Simulation summary

A Ga atom (bonded to 4 O; 3.76 Å from the defect) at an O vacancy (charge 0; the missing O was bonded to 1 Ga and 2 Zn; nearest metals Ga at 1.4 Å, Zn at 1.8 Å, Ga at 2.9 Å, Zn at 3.1 Å and Ga at 3.8 Å) in InGaZnO4 (amorphous, low density, 5.53 g/cm³) was studied in HSE06 on r2SCAN geometries (remark: such values missed their lab check; a learned potential made the glass), where its ⁷¹Ga NMR quadrupolar coupling parameter C_Q equals -14.6 MHz.
Within LAK on r2SCAN geometries, a Ga atom (bonded to 4 O at 1.85 to 1.89 Å) in a-Ga2O3 (quenched, defect-free, sample ID 3) (remark: such values missed their lab check; a learned potential made the glass) is found to have a ⁷¹Ga NMR quadrupolar coupling parameter C_Q of 2.2 MHz.